Calculated properties

compound & space group & case & theory & remark & result \\
\hline
LaRhNiSi$_{2}$ (100) surface & P4/nmm & 6.1 Å film & r2SCAN & - & electronic DOS in a window of about ±0.2 eV centered on the Fermi energy 0.883 states/eV per atom \\
MoNi$_{2}$Si$_{2}$ & P4/mbm & - & HSE06 & - & electronic DOS in a window of about ±0.2 eV centered on the Fermi energy 0.098 states/eV per atom \\
La$_{2}$Cu$_{3}$Ga$_{6}$ (10$\bar{1}$0) surface & P$\bar{6}$2m & 19.7 Å film & HISS & - & electronic DOS in a window of about ±0.2 eV centered on the Fermi energy 0.464 states/eV per atom \\
Zr3GaN & Cmcm & - & r2SCAN+D3(BJ)-ATM & - & electronic DOS in a window of about ±0.2 eV centered on the Fermi energy 0.531 states/eV per atom \\
MgPt$_{3}$ (311) surface & Pm$\bar{3}$m & 10.6 Å film & HSE06 & - & electronic DOS in a window of about ±0.2 eV centered on the Fermi energy 0.554 states/eV per atom \\
CaAu$_{4}$Cd$_{2}$ & I4/mmm & - & HSE06 & - & electronic DOS in a window of about ±0.2 eV centered on the Fermi energy 0.237 states/eV per atom \\
FeCo$_{6}$Ga$_{5}$ (010) surface & Cmmm & 18.1 Å film & HSE06 & doubtful: the cells may be in different spin or electronic states, so their differences needn't come from the stated change & electronic DOS in a window of about ±0.2 eV centered on the Fermi energy 0.252 states/eV per atom; spin polarisation in the vicinity of the Fermi level -5.59 %; highest spin magnetic moment among all atomic sites 3.270 μ_B \\
hcp tin (0001) surface & - & 10.6 Å film & HSE03+SOC & - & electronic DOS in a window of about ±0.2 eV centered on the Fermi energy 0.601 states/eV per atom \\
Ir2Pt & Cmcm & - & LDA & - & electronic DOS in a window of about ±0.2 eV centered on the Fermi energy 1.187 states/eV per atom \\
La$_{3}$Cu (100) surface & Pnma & 3.5 Å film & r2SCAN & - & electronic DOS in a window of about ±0.2 eV centered on the Fermi energy 1.877 states/eV per atom \\
Ir$_{3}$Co (100) surface & I4/mmm & 3.7 Å film & LDA & - & electronic DOS in a window of about ±0.2 eV centered on the Fermi energy 1.935 states/eV per atom; spin polarisation in the vicinity of the Fermi level -15.30 %; highest spin magnetic moment among all atomic sites 1.609 μ_B \\
Sc$_{3}$Pt$_{2}$ (10$\bar{1}$0) surface & P$\bar{3}$m1 & 15.7 Å film & PBEsol & - & electronic DOS in a window of about ±0.2 eV centered on the Fermi energy 0.778 states/eV per atom \\